Simulation summary

crystal & space group & system & functional & result \\
\hline
PdPtHg$_{2}$ intermetallic & I4/mmm, no. 139 & - & phonons alone in r²SCAN, at 300 K & electron MFP at room temperature from r²SCAN 30.5 nm \\
TiNb$_{2}$ intermetallic & P$\bar{3}$m1, no. 164 & spin-orbit: if heavy & r²SCAN with the coupling to phonons & r2SCAN electronic specific heat coefficient γ, including any spin-orbit correction 24.43 mJ/(mol K²) \\
O$_{5}$Ra$_{3}$S$_{2}$Sn$_{2}$ & I4/mmm, no. 139 & - & r²SCAN+rVV10 & bulk modulus 84 GPa \\
lithium silver fluoride Li$_{3}$Ag$_{2}$F$_{4}$ & P3m1, no. 156 & (11$\bar{2}$1) surface & r2SCAN & surface formation energy 0.59 J/m^2 \\
PdPb$_{3}$Bi$_{2}$ intermetallic & P4/mmm, no. 123 & - & optB86b-vdW & magnetic moment per atom 0.00 Bohr magnetons per atom \\
aluminum titanium nitride AlTi$_{4}$N$_{5}$ & R$\bar{3}$m, no. 166 & - & LDA & magnetic moment per atom 0.00 Bohr magnetons per atom \\
LuOSi$_{3}$ & P$\bar{3}$m1, no. 164 & - & r²SCAN+rVV10 & ρ$_{calc}$ 5.18 g/cc; E$_{hull}$ (compound itself excluded from the hull) 32 meV/atom; E$_{coh}$ 5.77 eV per atom \\
AsAuTe & C2/c, no. 15 & temperature: 300 & r²SCAN+rVV10 & lattice thermal conductivity along the c axis at room temperature (BTE, r2SCAN) 4.54 W m⁻¹ K⁻¹ \\
Tl2Hg2ZnS4 & Ibam & - & HSE06 & calculated E$_{g}$ 1.59 eV \\
Ag2NOF7 & P1 & - & BSE on r²SCAN & O K-edge linear dichroism 14.69 Mb; energy of the first O K-edge peak below the conduction band minimum (BSE) 5.0 eV \\
tantalum tungsten boride Ta$_{2}$W$_{2}$B & Cmcm, no. 63 & - & r2SCAN & G-modulus 138 GPa; elastic modulus (E) 356 GPa \\
potassium cuprate(III) (KCuO$_{2}$) & Cmcm, no. 63 & temperature: 300 & r²SCAN+U & largest principal value of the r2SCAN+U BTE lattice thermal conductivity tensor at room temperature 13.42 W m⁻¹ K⁻¹; r2SCAN+U BTE mean phonon thermal conductivity at room temperature neglecting phonon-isotope scattering 6.39 W m⁻¹ K⁻¹; four-phonon contribution to the total scattering rate of heat-carrying phonons at room temperature (BTE, r2SCAN+U) 14.7 %; mean free path at which the normalized cumulative κ$_{ph}$ reaches 0.5 at room temperature in r²SCAN+U BTE calculations 8.3 nm; BTE-calculated LTC along the a axis at room temperature using r2SCAN+U 2.10 W m⁻¹ K⁻¹; b-axis κ$_{L}$ at room temperature from the phonon BTE with r2SCAN+U 3.38 W m⁻¹ K⁻¹ \\